Computed values

| Compound | Symmetry | System | Theory | Calculated LDA band gap [eV] | experiment |
|---|---|---|---|---|---|
| kagome metal KV3Sb5 | - | compare: mixture | DFT-LDA | 0.00 | band gap = 0 eV (a metal, no gap) |
| HfGeSi | Cmcm | compare: mixture | DFT-LDA | 0.00 | - |
| copper molybdenum telluride (CuMo3Te4) | P-1 | compare: mixture | DFT-LDA | 0.00 | - |